First-principles data

hexagonal Er2Rh12Ge7 (erbium rhodium germanide) in P-6; r2SCAN meta-GGA; bulk elastic modulus: 187 GPa
tetragonal Ba3TaNb4O15 (barium tantalum niobium oxide) in P4/mbm; r2SCAN meta-GGA; shear elastic modulus: 100 GPa; Young modulus: 251 GPa
hexagonal intermetallic NbTcBe4 in P6_3mc; r2SCAN meta-GGA; density ρ: 5.96 g/cm3; energy above the convex hull of competing phases: -100 meV/atom; atomization energy per atom: 5.09 eV atom⁻¹; electronic DOS g(E_F): 0.22 per eV per atom
monoclinic Gd2W4O15 (gadolinium tungsten oxide) in P2_1/c; Boltzmann equation in r²SCAN+U; wave-like tunneling fraction of the lattice thermal conductivity at room temperature from the Boltzmann transport equation with r2SCAN+U: 36.61 %; mean phonon Γ/ω at room temperature (r2SCAN+U BTE): 4.48 %
orthorhombic BaCa2RhO5 (barium calcium rhodium oxide) in Immm, (011) face; r2SCAN meta-GGA (remark: may be polar); E_surf: 1.38 J/m^2
TiP-type HfAs; rev-vdW-DF2; net magnetic moment μ: 0.00 μB per atom
tetragonal intermetallic Ta5W4 in I4/mmm, (001) face; r2SCAN meta-GGA; E_surf: 2.93 J/m^2
tetragonal intermetallic MnCo2Ga4 in P4/mmm; r²SCAN+DMFT at 600 K with a fixed double counting; visible light transmittance of a 10 nm metal film (DMFT): 30 %; E_g from paramagnetic DMFT optics: 0.0 eV; ∫σ_DMFT(ω)dω/∫σ_band(ω)dω for ħω below 0.5 eV: 82 %; DMFT absorption coefficient at 5000 nm: 24.1 per μm; 5000 nm optical reflectivity within DMFT: 81 %; α_sol (flat surface, DMFT): 46.4 %
orthorhombic Li5MnF8 (lithium manganese fluoride) in Cmmm; r²SCAN+U (remark: without LO-TO splitting); top zone-centre optical mode: 615 cm-1
orthorhombic intermetallic TiTa3 in Amm2; r2SCAN meta-GGA; density ρ: 13.76 g/cm3; energy above the convex hull of competing phases: 45 meV/atom; atomization energy per atom: 7.10 eV atom⁻¹; electronic DOS g(E_F): 1.21 per eV per atom
NaAuO2 in Cmcm; r²SCAN+rVV10; bulk elastic modulus: 56 GPa
monoclinic CuMo2O7 (copper molybdenum oxide) in P2/c; r²SCAN+U; mean atomic volume: 15.3 A^3/atom
orthorhombic BaIn4Te7 (barium indium telluride) in Pmn2_1; r²SCAN+rVV10, without spin-orbit coupling, at 300 K; electron DOS mass: 0.78 m₀; DOS effective mass m_d* for holes: 1.57 m₀
tetragonal NdAu6Si2 (neodymium gold silicide) in P4/mmm; r2SCAN meta-GGA (remark: 4f moments left out); net magnetic moment μ: 0.00 μB per atom
pyrochlore gadolinium hafnate; r²SCAN with the gap of HSE06, with independent particles; film k at 193 nm: 0.24; Re(ñ) of the film at 193 nm: 2.61
Mg2TiN2 in P-3m1; r²SCAN+rVV10; E_f: -1.23 eV atom⁻¹
trigonal CsBiMnCl6 (cesium bismuth manganese chloride) in P312; r²SCAN+U+rVV10; E_f: -1.58 eV atom⁻¹
orthorhombic Mg2ScO3 (magnesium scandium oxide) in Immm; phonons alone in r²SCAN, at 300 K; electron λ_mfp (300 K, r2SCAN, any SOC correction applied): 6.1 nm; electron-phonon resistivity ρ_e-ph at room temperature: 42.36 μΩ·cm
HfMoSb4 in Cm; HSE06 hybrid DFT; E_f: -0.28 eV atom⁻¹
wolframite-type manganese molybdate; Boltzmann equation in the hybrid HSE06; HSE06 average phonon linewidth-to-frequency ratio at room temperature: 3.4 %
orthorhombic lanthanum diselenide in Immm; r²SCAN+rVV10; E_f: -1.97 eV atom⁻¹
tetragonal La2InTe (lanthanum indium telluride) in P4/mmm, (212) face; r²SCAN+rVV10; vacuum work function: 3.22 eV
tetragonal intermetallic NbMo7 in P4/mmm; r2SCAN meta-GGA; density ρ: 9.98 g/cm3; energy above the convex hull of competing phases: -1 meV/atom; atomization energy per atom: 5.76 eV atom⁻¹; electronic DOS g(E_F): 0.44 per eV per atom
monoclinic Ta6O (tantalum oxide) in C2/m, (131) face; r2SCAN meta-GGA; vacuum work function: 4.41 eV